Pt3PdGeSi3 [Pm], +3% biaxial strain in the (100) plane by PBEsol → first-shell Pd bond distance (max.) 3.072 angstrom, lattice strain Δd/d0 of the (100) planes -2.610 %
Rb2Pd3Se4 [Fddd], uniaxial [010] strain of -0.5% by r2SCAN → first-shell Pd bond distance (max.) 2.479 angstrom
PdBrCl [Cc], uniaxial [100] strain of -1% by rev-vdW-DF2 → first-shell Pd bond distance (max.) 2.441 angstrom, mean transverse strain ε_trans 0.227 %
Pt3Pd5 [Cmm2] by PBEsol → first-shell Pd bond distance (max.) 2.760 angstrom
PdNiSi2 [Pmc21], (100) plane strained biaxially by -2% by PBE → first-shell Pd bond distance (max.) 2.792 angstrom, lattice strain Δd/d0 of the (100) planes 2.597 %
Pd3Ni5 [Pm], +2.4% biaxial strain in the (001) plane by PBEsol → first-shell Pd bond distance (max.) 2.751 angstrom, lattice strain Δd/d0 of the (001) planes -2.300 %
PdPBr [P212121], (100) plane strained biaxially by -0.5% by PBE → first-shell Pd bond distance (max.) 2.629 angstrom, lattice strain Δd/d0 of the (100) planes 0.303 %
Cu4PdNiSn2 [Pmm2], -1% biaxial strain in the (001) plane by PBEsol → first-shell Pd bond distance (max.) 2.891 angstrom, lattice strain Δd/d0 of the (001) planes 1.219 %
TiPdSi2 [Pmc21], (100) plane strained biaxially by +1% by PBEsol → first-shell Pd bond distance (max.) 2.836 angstrom, lattice strain Δd/d0 of the (100) planes -1.243 %
TaTiPd2Si4 [Pm], at 5 GPa by PBE → first-shell Pd bond distance (max.) 2.643 angstrom, relative volume variation -3.639 %
PtPdGe2 [Pmn21], uniaxial [100] strain of +1% by PBE → first-shell Pd bond distance (max.) 3.028 angstrom, mean transverse strain ε_trans -0.367 %
ZrPdS4 [P2/m], (100) plane strained biaxially by +1.2% by rVV10 → first-shell Pd bond distance (max.) 2.496 angstrom, lattice strain Δd/d0 of the (100) planes -1.173 %
KLaPdO3 [C2/m], (010) plane strained biaxially by -0.8% by PBE → first-shell Pd bond distance (max.) 2.077 angstrom, lattice strain Δd/d0 of the (010) planes 0.329 %
Fe3Co4PtPd4 [Pmm2] by PBEsol → first-shell Pd bond distance (max.) 2.641 angstrom
PdNiGe2 [Pmn21], (001) plane strained biaxially by +3.6% by PBE → first-shell Pd bond distance (max.) 3.062 angstrom, lattice strain Δd/d0 of the (001) planes -4.212 %
Co2Pd [Immm] by PBEsol → first-shell Pd bond distance (max.) 2.591 angstrom